Calculated properties

| crystal | space group | case | method | remark | result |
|---|---|---|---|---|---|
| diamond cubic elemental silicon | Fd-3m | Cl_i-Se_Si complex, net spin 0 μB at charge +1 and 1 μB at charge 0 | DD-r2SCAN | it has rearranged away from the named sites; such values missed their lab check | vertical emission energy for radiative electron capture at charge state +1 0.11 eV; vertical excitation energy from the defect level to the CBM, initial charge state 0 0.15 eV; vertical photoluminescence energy for hole capture at charge 0 1.00 eV; vertical valence-band-to-defect transition energy, initial charge +1 1.04 eV |
| Zn at the Σ5 (310)[001] symmetric tilt grain boundary in bcc Mo | - | substituting for Mo, 3.19 solute atoms per nm² | DFT (r2SCAN) | - | shortest Zn-Mo contact 2.54 Å; Q_Bader of solute Zn -0.32 e; expansion normal to the boundary relative to the clean boundary -0.07 Å |
| amorphous indium-gallium oxide (1:5 In:Ga) | - | O atom (bonded to 3 Ga; 3.79 Å from the defect) at interstitial H (charge +1; as a hydroxyl; nearest metals Ga at 2.4 Å, Ga at 2.5 Å, Ga at 2.7 Å, Ga at 2.7 Å and In at 3.5 Å) | LAK on r2SCAN geometries | such values missed their lab check; a learned potential made the glass; includes a lasting rearrangement of the glass | NQCC C_Q for ¹⁷O 5.36 MHz |
| niobium disilicide | P6_222 | C40 structure, in tension along [2-1-10], other stresses relaxed | DFT (PBEsol) | the same calculation in r2SCAN missed its lab check | ideal strength in tension (first peak of the true stress vs. strain curve) 30.2 GPa |
| m-zirconium oxide | - | Ru_Zr center, charge -1, spin 1/2, about C1 symmetry, nucleus: Zr with 7 O at 2.05 to 2.27 Å, 3.17 Å from the atom with the most spin | PBEsol on HSE06 geometries | hardly checked against measurements for such a metal; the isotropic part lacks core polarization | axial hyperfine parameter b of ⁹¹Zr (defined by A∥ = a + 2b) -1.01 MHz |
| interstitial O in amorphous Ga-Zn oxide (Ga:Zn = 1:2) | - | at a site where it rests at charge 0 as a peroxide ion, with O bonded to Zn at 1.97 Å, Zn at 2.04 Å, Zn at 2.20 Å, and O bonded to Zn at 2.01 Å, Ga at 2.20 Å, Zn at 2.50 Å | HSE06 (relaxed in HSE06) | a learned potential made the glass; not checked against measurements, and a related check on crystals missed; one site in one model | (−/2−) charge transition level below the CBM 1.58 eV; (0/2−) charge transition level above the VBM 1.72 eV; (−/2−) charge transition level above the VBM 1.25 eV |
| defect complex of an oxygen vacancy and an added sulfur atom near the a-HfO2/a-In2O3 heterointerface | - | 0.0 Å into the amorphous HfO2 from interface 1 | HISS | one site in one model; the glass itself may hold the carrier; the defect moves or rebonds away from this site; includes a wider rearrangement of the stack; an unsure charge correction; its depth differs with its charge; the same calculation in HSE06 missed its lab check | (+6/+4) charge transition level above the VBM of amorphous In2O3 2.26 eV; (+4/0) charge transition level above the VBM of amorphous In2O3 2.37 eV |
| rhenium | P6_3/mmc | isolated 0.42 nm thick (10-11) slab, 4 atomic layers, both faces Re-terminated and cut 0.35 Å above the next layer | PBEsol on rescaled r2SCAN geometries | - | electronic density of states at the Fermi energy, N(EF) 1.25 states/(eV atom) |